BiPFe2O6 [R3m] (spins alternating (10-11) planes) was studied in PBE+U (remark: doubtful: it includes the strain energy of another functional's geometry), where its relative energy vs. the run started from ferromagnetic order equals -779.8 meV per Fe atom.